Sc3IrGa2Al3 (space group P-62m), (10-10) surface plane, 11.5 Å film
functional: DFT-PBEsol
work function Φ: 3.63 eV

TaRuAu (space group I4mm), (110) surface plane, 11.7 Å film
functional: DFT-PBEsol
work function Φ: 4.88 eV

MgSnP (space group R-3m), (10-11) surface plane, 7.6 Å film
functional: r²SCAN+SOC
work function Φ: 4.24 eV

Mg2Ru2Sn, (100) slab, about 10 Å thick (on the ordered crystal's own axes), with Cd for the outermost Mg
functional: HISS
remark: doubtful: the cells may be in different spin or electronic states, so their differences needn't come from the stated change
work function Φ: 3.89 eV